Computed values

DFT (r2SCAN) run on rhombohedral Zn3InAlO6 (R3m, rhombohedral) finished: lowest r2SCAN phonon frequency among zone-center optical and cell-doubling modes = 32 cm⁻¹
DFT (r2SCAN) run on YInS3 (Pnma), element: In finished: lowest r2SCAN phonon frequency among zone-center optical and cell-doubling modes = -42 cm⁻¹